First-principles data

crystal  space group  system  functional  remark  surface energy [J/m²]
ScTi2GeN2  P63mc  (10-11) surface  DFT (r2SCAN)  -  1.63
Ag15MgCd8AlGe7Se32  P1  (011) slab  DFT (r2SCAN)  -  0.35
scandium antimonide (Sc3Sb2)  P4/nmm  (001) slab  DFT (r2SCAN)  -  0.62
titanium oxide (Ti12O23)  C2/m  (001) slab  DFT (r2SCAN)  -  0.64
nickel copper silicide (Ni2CuSi)  P4/mmm  (001) slab, NM calculation  DFT (r2SCAN)  -  1.87
TlBa2Ta3O10  P4/mmm  (001) surface  r2SCAN+rVV10  may be polar  1.31
lead titanium oxide (Pb9TiO11)  P4  (101) slab  r2SCAN+rVV10  -  0.49
AgCd3InTeSe4  Cm  (10-1) slab  r2SCAN+rVV10  -  0.42